DFT results

An O atom (in HO2; bonded to H and O, and to Ga of the surface; donating an H bond to N) of reacted H2O2 (split into HO2 (on Ga) and H (on N)) on bare GaN(10-10) (coverage 1.01 per nm²) was studied in r2SCAN ΔSCF on r2SCAN+rVV10 geometries (remark: its lab check passed, but had no case like this; other products may be lower; less sure, as electrons probably drifted into a level that the hole pulls down), where its BE(O 1s) relative to E_vac of the surface prior to adsorption (single-line experimental calibration) equals 538.65 eV. An In atom (bonded to 5 O; 3.18 Å from the defect) at interstitial H (charge +1; as a hydroxyl; nearest metals Zn at 2.4 Å, Zn at 2.5 Å, Zn at 2.5 Å, Zn at 2.7 Å and In at 3.2 Å) in amorphous In-Ga-Zn-O (In:Ga:Zn = 1:1:4) was studied in DFT (r2SCAN) (remark: not checked against measurements; a learned potential made the glass; without the cell's charged background, about 0.2 eV higher per unit of positive charge; with the core hole its sign may differ), where its initial-state ΔBE(In 1s) vs. the In mean in the defect-free film equals -0.07 eV and its change in the atom's initial-state In 1s binding energy on introducing the defect equals 0.13 eV. Within hybrid DFT (HSE06), Zn_Hf point defect close to the interface of amorphous HfO2 on amorphous InGaZn4O7 (1.1 Å into the amorphous HfO2 from interface 2, at a site bonded to 6 O) (remark: one site in one model; a metastable level; not converged with the cell's size; this method missed its lab check; includes rebonding) is found to have an E − EV of amorphous InGaZn4O7 for the vertical -1 → -2 transition of 2.77 eV, a reorganization energy in the final charge state, q = -1 → -2 of 1.55 eV and a mass-weighted distortion ΔQ (-1/-2) of 4.4 amu^½ Å. defect complex of N_O and H near the interface of amorphous Al2O3 on amorphous InGa3Zn2O8 (0.2 Å into the amorphous InGa3Zn2O8 from interface 1) was studied in HISS (remark: one site in one model; a metastable level in HSE06; the passivant doesn't stay bonded at the defect; includes a wider rearrangement of the stack; an unsure charge correction; its depth differs with its charge; the same calculation in HSE06 missed its lab check), where its E(+6/+5) − EV, with EV of amorphous InGa3Zn2O8 equals 2.45 eV. an extra F atom in amorphous Ru70Ta30 (in one cell, at the highest saddle of the easiest endless path, with nearby atoms Ru 2.06, Ta 2.07, Ru 2.17, Ta 2.61 Å away, without zero-point energy) was studied in RPBE on rescaled r2SCAN geometries (remark: not checked against measurements; an unconverged hop may be higher; for H in metallic glasses such barriers are mostly above the measured ones; a learned potential made the glass), where its permeation activation energy (per atom, referenced to gas-phase F2) equals 0.16 eV and its diffusion activation energy ED equals 1.66 eV. The B_O defect in B-Nb2O5 (on the 8f site with 2 Nb neighbours at a mean 1.94 Å) was studied in r2SCAN with HSE06 band edges (remark: a lower state may be missing; a further charge may be stable), where its highest stable charge q equals 5 e and its lowest stable charge state equals 3 e. Within rev-vdW-DF2, Pt on Mo's site in free-standing monolayer 2H-MoS2 (remark: such values missed their lab check) is found to have a (1+/0) donor level above the valence band of 0.29 eV and a (1+/0) donor level below the conduction band of 1.44 eV. Within DFT (r2SCAN), a freestanding [001]-oriented nanowire, 0.45 nm in diameter, of Pt2 Si1 in I4/mmm, no. 139 (6 atoms per repeat, as Pt4Si2) (remark: partly reconstructed from the ideal cut) is found to have a mean bond-length relaxation (d_relaxed − d_ideal)/d_ideal from the ideal cut of -2.5 % and a greatest width of the nanowire between atomic centres of 3.4 Å. An O atom (of a hydroxyl; neighbours Ga at 1.88 Å (which has 4 O), Ga at 1.90 Å (4 O); H at 1.003 Å; 1.0 Å from the defect) at interstitial H (charge +1; as a hydroxyl; nearest metals Ga at 2.4 Å, Ga at 2.5 Å, Zn at 2.8 Å, Zn at 2.8 Å and Ga at 3.0 Å) in amorphous Ga-Zn oxide (Ga:Zn = 1:1) was studied in LAK with a full core hole on r2SCAN geometries (remark: such values missed their lab check; a learned potential made the glass), where its O K-edge XANES onset shift (same atom, with defect minus without) equals 2.70 eV and its O K-edge XANES centroid shift (same atom, with defect minus without) equals 1.22 eV. A Ga atom (neighbours O at 1.82, 1.83, 1.88 and 1.90 Å; nearest metal Ga at 2.84 Å; 2.56 Å from the defect) at interstitial H (charge +1; as a hydroxyl; nearest metals Ga at 2.4 Å, Ga at 2.5 Å, Ga at 2.5 Å, Ga at 2.6 Å and In at 3.2 Å) in In-Ga-O in the amorphous phase (In:Ga at. ratio 1:1) was studied in HSE06 on r2SCAN geometries (remark: such values missed their lab check; a learned potential made the glass), where its ⁷¹Ga C_Q equals 19.1 MHz and its quadrupolar asymmetry equals 0.45. Interstitial Fe in HfZrO4 in P21 (an ordered alloy) was studied in r2SCAN with HSE06 band edges (remark: a lower state may be missing; less sure for a partly filled d or f shell; an unsure finite-size correction; the carriers may be the host's own; a charge may not be stable; the host's gap may be too narrow), where its (5+/4+) transition level above the valence band equals 0.54 eV and its (5+/4+) transition level below the conduction band equals 5.17 eV. [Ce(C6H5O3)(H2O)6]²⁺ in aqueous solution (dodecahedral, doublet, ligand bound by 1 carbonyl O and 1 phenolic O; ligand, in any protonation state: maltolate) was studied in ωB97M-V/SMD//B3LYP-D4 with no outer waters, where its highest occupied molecular orbital (HOMO) energy equals -8.316 eV, its E_LUMO (possibly a diffuse state) equals 0.259 eV, its gas-to-solution transfer energy (continuum solvent model) equals -851.5 kJ/mol and its μ about the COM equals 14.07 D. Within RPBE ΔSCF on r2SCAN+rVV10 geometries, a C atom (in CH3; bonded to 3 H, and to 3 Mo of the surface) of the adsorbed product of the step InMe3 → InMe2* + Me* on 0.5 ML O(3-fold hollow)/Mo(110)-(2×1) (coverage 0.89 per nm²) (remark: its lab check passed, but had no case like this; the product may have lower forms) is found to have a C 1s binding energy (referenced to the Fermi level, calibrated to one measured line) of 283.89 eV. Within DFT-PBEsol, the band of the Si-O stretch of OH bonded to Si (mixed with the bend of OH bonded to Si; motion of the slab's own bonds; the higher in wavenumber of 2 such; 5 modes per cell) at the reacting site before the step B-O-H* + HfCl4 → B-O-HfCl3* + HCl (earlier: BCl3 binds at O-H and loses Cl as HCl, then H2O replaces the grafted group's Cl with OH, releasing HCl (twice)) on α-cristobalite SiO2(101) with 4.9 single silanols per nm² (1.6 nm² cell) is found to have a bond length averaged over the stretching bonds of 1.629 Å. An In atom (bonded to 6 O; 2.53 Å from the defect) at interstitial H (charge -1; as a hydroxyl; nearest metals In at 2.2 Å, In at 2.5 Å, Zn at 2.5 Å, In at 2.9 Å and Zn at 3.2 Å) in amorphous In-Zn oxide (In:Zn = 2:1) was studied in DFT (r2SCAN) (remark: such values missed their lab check, which had only other elements; a learned potential made the glass; it may ionize in a larger cell; metals trap two of the electrons, and in HSE06 such forms are almost never as stable as charge +1), where its ¹¹⁵In nuclear quadrupole coupling constant (C_Q) equals 159 MHz and its quadrupolar asymmetry equals 0.58. Within r2SCAN+rVV10, a shorted capacitor of wurtzite Ga0.67Sc0.33N (0001) between Ag(111) electrodes (8 cation planes thick, ordered alloy with zigzag chains of the rarer cation, fcc Ag strained to fit the film, abrupt single-domain model, planes counted from the interface that the polarization points away from) (remark: not checked against measurements) is found to have an out-of-plane component of the cation–anion relative polar displacement for cation layer 1 of 0.57 Å, an out-of-plane component of the cation–anion relative polar displacement for cation layer 2 of 0.55 Å, an out-of-plane component of the cation–anion relative polar displacement for cation layer 3 of 0.56 Å, an out-of-plane component of the cation–anion relative polar displacement for cation layer 4 of 0.56 Å, an out-of-plane component of the cation–anion relative polar displacement for cation layer 5 of 0.56 Å and an out-of-plane component of the cation–anion relative polar displacement for cation layer 6 of 0.56 Å. Within r2SCAN with half a core hole, an O atom (neighbours In at 2.03 Å (which has 5 O), In at 2.05 Å (5 O), In at 2.24 Å (6 O)) in amorphous In-Ga-Zn-O (In:Ga:Zn = 5:1:6) (defect-free, quenched sample 6, 1 eV broadening, energy scale calibrated to ZnO's measured peak) (remark: such values missed their lab check; a learned potential made the glass) is found to have a photon energy at which the O K-edge absorption cross section first reaches 0.25 Mb of 531.00 eV, an absorption-weighted mean photon energy ⟨E⟩ at the O K edge from 528 to 548 eV of 538.09 eV, a 1st peak energy in O K-XANES (of 4 peaks) of 532.9 eV, an E_peak (O K-edge XAS, 2nd of 4 peaks) of 536.2 eV, an O K-edge XAS peak energy E_peak (3rd of 4) of 538.2 eV and an O K-edge NEXAFS peak position (4th of 4) of 542.8 eV. Within hybrid DFT (HSE06), the B_P defect in Al3 Ga1 P4 in P-43m, no. 215 (an ordered alloy, with the pure elements as reservoirs) (remark: not checked against measurements) is found to have a defect formation energy with EF halfway between the VBM and CBM of 3.80 eV, a q minimizing the formation energy E_f(q) at EF = Eg/2 above the VBM of -1 e, a formation energy (charge 0, Fermi level at VBM) of 4.40 eV, a formation energy (charge -1, Fermi level at VBM) of 4.96 eV and a formation energy (charge -2, Fermi level at VBM) of 6.15 eV. Within RPBE//r2SCAN+rVV10, the reaction Si2Cl6(g) + H* → SiCl3* + SiHCl3(g) (exchange with a surface group; the two bonds swap partners) at a surface Ge atom on H-covered Ge(110) (1.36 nm² cell) (remark: not checked against measurements) is found to have an adsorption energy prior to reaction, negative for binding of 0.21 eV, an energy of the separated products relative to the separated reactants of 0.06 eV, a reaction energy ΔE, separated reactants → adsorbed products (before desorption) of 0.28 eV and a desorption energy of the gas-phase product of -0.22 eV. Within DFT (r2SCAN), the metal with the most spin at an O vacancy (charge +1) in In-Ga-O in the amorphous phase (In:Ga at. ratio 1:5) (remark: not checked against measurements; a learned potential made the glass; this method's Ga and In couplings were 30 to 70% too small in two measured radicals; the isotropic part lacks core polarization; such forms are almost never the stable ones; some sites may ionize in a larger cell; some sites aren't minima in HSE06) is found to have a ⟨A_iso(⁶⁹Ga)⟩ over 22 sites where that is Ga of 2049 MHz, an isotropic ⁶⁹Ga hyperfine coupling, lowest of 22 sites where that is Ga of 1089 MHz, a highest ⁶⁹Ga Fermi-contact hyperfine coupling across 22 sites where that is Ga of 3987 MHz, a 1σ dispersion of A_iso(⁶⁹Ga) among 22 sites where that is Ga of 803 MHz and an isotropic ⁶⁹Ga hyperfine coupling (mean over the 19 sites where it's bonded to 3 O) of 2113 MHz. A Zn atom (bonded to 4 O; 3.76 Å from the defect) at an O vacancy (charge +2; the missing O was bonded to 2 In and 2 Zn; nearest metals Zn at 2.2 Å, In at 2.5 Å, Zn at 2.6 Å, In at 2.6 Å and Zn at 3.3 Å) in In-Zn-O in the amorphous phase (In:Zn at. ratio 1:2) was studied in HSE06 on r2SCAN geometries (remark: such values missed their lab check; a learned potential made the glass), where its ⁶⁷Zn NQCC (C_Q) equals 16.9 MHz. An F atom (bonded to Ti of the surface) of reacted CF (split into C (on N and Ti) and F (on Ti)) on pristine TiN(100) (coverage 0.86 per nm²) was studied in PBEsol ΔSCF on r2SCAN+rVV10 geometries (remark: its lab check passed, but had no case like this; other products may be lower), where its F 1s binding energy (referenced to the Fermi level, calibrated to one measured line) equals 683.92 eV. Within DD-PBE0 on HSE06 geometries, the Al_C–N_C complex in C in Fd-3m, no. 227 (charge -1, spin 1/2, about Cs symmetry, nucleus: C with 4 C at 1.53 to 1.55 Å, 2.36 Å from the atom with the most spin) is found to have an A_iso(¹³C) of 20.1 MHz, a dipolar ¹³C hyperfine coupling constant T (A∥ = a_iso + 2T) of 1.51 MHz and a site spin magnetisation (Voronoi-cell integration) of 0.016 electrons. Within ωB97M-V/SMD//B3LYP-D4, the aqueous cleavage of the Si-N bond of Si(NHSiH3)(NH2)2-NH2 (a cluster model of silicon nitride) by HF2⁻ with NH4⁺ (3 further explicit waters, etchant at 1 mol/L, its parts already together, an alternative to the lowest path found, associative path) (remark: this method missed its lab check; ωB97M-V's Si-N barriers are far below those from measured etch rates) is found to have a Gibbs energy of activation at 25 °C taken as the largest increase from the reactants or any preceding minimum of 25.2 kJ/mol.